Calculated properties

Rb₂Ca₂(SO₄)₃ langbeinite by HSE06 => calculated lowest direct bandgap 7.33 eV, calculated Eg^SOC 7.33 eV
YNi₂AsN in Cmcm by r2SCAN => N quadrupolar coupling constant CQ (absolute value) 2.02 MHz, highest nuclear quadrupole resonance frequency of nitrogen 1.76 MHz